Within DFT-r2SCAN, I4InK3 (space group I4/mmm) (+3% uniaxial strain along [100], other dimensions held) is found to have a mean nearest-neighbour distance of 3.527 angstrom, a minimum distance from In to its nearest neighbors of 3.522 angstrom and a largest In–ligand distance in the first coordination shell of 3.636 angstrom.
In2GaBi3 (space group I-4m2) (on the lattice of In2GaSb3) was studied in DFT-r2SCAN, where its mean nearest-neighbour distance equals 2.759 angstrom and its average distance from the Bi site to its 4 nearest neighbors equals 2.781 angstrom.